DFT results

| compound | system | theory | remark | infrared intensity I<sub>⊥</sub> (per cell, field perpendicular to the surface plane) [km/mol] |
|---|---|---|---|---|
| alpha-cristobalite SiO<sub>2</sub> (101) surface carrying 4.9 × 10¹⁴ single silanols/cm² | band of the O-H stretch of OH bonded to Si (one mode per cell) at the reacting site after the step Hf-O-H* + ZrCl4 → Hf-O-ZrCl3* + HCl (earlier: HfCl4 binds at O-H and loses Cl as HCl, then H2O replaces the grafted group's Cl with OH, releasing HCl (three times)), slab model with a cell area of 1.6 nm² | rev-vdW-DF2 | not checked against measurements; the product may have lower forms | 2.3 |